First-principles data

* antipolar orthorhombic (Pbca) Hf0.5Zr0.5O2, clamped to the polar phase's (101) plane at +1% biaxial strain, in its own lowest orientation, one quasi-random Hf16Zr16O64 cell: r2SCAN+rVV10 effective coordination number of Hf 6.9, mean bond length of Hf 2.144 Å, effective coordination number of Zr 6.8, mean bond length of Zr 2.156 Å, effective coordination number of O 3.5, mean bond length of O 2.148 Å